Computed values

Mg2CdTe3 (Cc); HSEsol (remark: without LO-TO splitting); top optical phonon: 268 cm⁻¹
monoclinic MgZn3O4 (Cm); r2SCAN; electronic permittivity: 3.82; lowest optical vibration at Γ: 102 cm⁻¹; highest vibration at Γ, with the longitudinal shift: 628 cm⁻¹
L12 Pd3Au; r2SCAN, from the Fermi surface; mean plasma frequency: 6.16 eV
cubic NiSbSe (P213); r2SCAN+rVV10; energy of formation: -0.33 eV per atom
cubic Hf3Al3N (111) (Fd-3m); r2SCAN; surface energy: 1.82 J/m²
AgCuCdSiSe4 (I-4); r2SCAN's bands fitted to HSE06's (with spin-orbit coupling); band gap of the bands used, in HSE06 with spin-orbit coupling: 1.33 eV
ZrNbC2 (R-3m); r2SCAN; net moment: 0.00 μB per atom
tetragonal Sr2Cu6P5 (I4/mmm); isotropic Eliashberg theory in r2SCAN; superconducting temperature by isotropic Eliashberg theory: 0.1 K
CuAu-ordered GaAlAs2 (P-4m2); r2SCANh; theoretical band gap: 1.96 eV
tetragonal MgFe3Cr8O16 (P-4m2); r2SCAN+U; density: 4.87 g/cm³; energy above competing phases: 0 meV/atom
trigonal BiTeI (P3m1); r2SCAN+D4; lattice thermal conductivity in r2SCAN with dispersion forces at 300 K in the best direction: 3.1 W/(m K)
tetragonal GaAlSb2 (112) (P-4m2); r2SCAN; surface energy: 0.61 J/m²
MgZr3N (Pm-3m), (100) surface; r2SCAN; surface energy: 1.63 J/m²
orthorhombic Sc2Zn3Ga3 (Pmmm); r2SCAN; energy of formation: -0.46 eV per atom
SrV2O5 (Pmmn); Boltzmann equation in r2SCAN+U (remark: without scattering by spins); ratio of the best direction's lattice thermal conductivity to the worst's at 300 K by the Boltzmann equation in r2SCAN+U: 2.19; lattice thermal conductivity in its worst direction at 300 K by the Boltzmann equation in r2SCAN+U: 4.57 W/(m K); mean lattice thermal conductivity in r2SCAN+U at 300 K: 7.20 W/(m K)
orthorhombic Ba4ZnO (100) (Cmcm); r2SCAN; surface energy: 0.28 J/m²
tetragonal ZrTaN (P4/nmm); r2SCAN; ratio of the second-greatest to the greatest of the three principal plasma energies: 1; share of sunlight that a flat surface absorbs: 41 %; transmittance of daylight through a film 200 nm thick: 0.00 %; plasmonic quality −ε1/ε2 at 555 nm: 0.32; reflectance at 555 nm: 54 %; contrast of the reflectance between polarisations at 555 nm: 7 points
cubic Ti3InN (Pm-3m); PBEsol; theoretical band gap: 0.00 eV
wurtzite-stannite Cu2CdGeS4 (Pmn21); r2SCAN; energy of formation: -0.53 eV per atom
orthorhombic CsSmCdSe3 (Cmcm); r2SCAN+rVV10; bulk modulus: 26 GPa
rhombohedral MgHfO3 (R-3), wavelength: 213, thickness: 1200, diameter: 40, bias: 3, gap: HSE06, bands: semilocal; AMSET (on r2SCAN's bands); mobility of electrons in the photodiode: 9.3 cm²/(V s); mobility of holes in the photodiode: 5.9 cm²/(V s)
YSc2N3 (P-3m1); r2SCAN; shear modulus: 147 GPa; Young's modulus: 353 GPa
orthorhombic SrZn2O3 (Cmc21), temperature: 300; Boltzmann equation in r2SCAN; mean lattice thermal conductivity in r2SCAN at 300 K: 4.5 W/(m K); lattice thermal conductivity in its worst direction at 300 K by the Boltzmann equation in r2SCAN: 3.44 W/(m K); ratio of the best direction's lattice thermal conductivity to the worst's at 300 K by the Boltzmann equation in r2SCAN: 1.58; mean width of the phonons, as a share of their frequency, at 300 K by the Boltzmann equation in r2SCAN: 2.38 %; share of the lattice thermal conductivity that is tunnelling between modes at 300 K by the Boltzmann equation in r2SCAN: 5.61 %
rock-salt ScSe (Fm-3m); anisotropic Eliashberg theory in r2SCAN; superconducting temperature by anisotropic Eliashberg theory in r2SCAN: 10.8 K
monoclinic CdSb4O9 (P2/c), temperature: 300; Boltzmann equation in PET-MAD, on a structure that the potential relaxed and DFT didn't; mean lattice thermal conductivity at 300 K by the Boltzmann equation in a learned potential: 2.74 W/(m K); lattice thermal conductivity in its best direction at 300 K by the Boltzmann equation in a learned potential: 3.43 W/(m K); lattice thermal conductivity in its worst direction at 300 K by the Boltzmann equation in a learned potential: 2.07 W/(m K); ratio of the best direction's lattice thermal conductivity to the worst's at 300 K by the Boltzmann equation in a learned potential: 1.65; mean lattice thermal conductivity with one isotope of each element at 300 K by the Boltzmann equation in a learned potential: 2.74 W/(m K); mean width of the phonons, as a share of their frequency, at 300 K by the Boltzmann equation in a learned potential: 2.64 %
tetragonal Th2SbN2 (I4/mmm); Meep, on r2SCAN; wire-grid extinction ratio at 365 nm: 22.0 dB; wire-grid transmittance at 365 nm: 69 %
tetragonal HfCo2Si2 (I4/mmm); r2SCAN; density: 8.96 g/cm³; energy above competing phases: -9 meV/atom; states at Fermi level: 0.41 per eV per atom
tetragonal CeCoAl4Si2 (P4/mmm); r2SCAN; volume: 17.0 Å³ per atom
2H-CuAlO2 (P63/mmc); HSE06; lattice thermal conductivity in its best direction at 300 K by the Boltzmann equation in HSE06: 78.91 W/(m K)
sulvanite-type Cu3NbSe4; HSEsol; energy of formation: -0.65 eV per atom
AgCuAl2S4 (I-4), temperature: 600, bands: hse06, carriers: holes, doping: 19; derived from AMSET without the carriers' screening of phonons (r2SCAN's bands fitted to HSE06's, with spin-orbit coupling), and from the phonons' Boltzmann equation (r2SCAN); peak figure of merit with holes at 600 K for the lattice scaled from 300 K: 0.348
trigonal Cs3Nd(PO4)2 (P-3m1); r2SCAN (remark: 4f moments left out); net moment: 0.00 μB per atom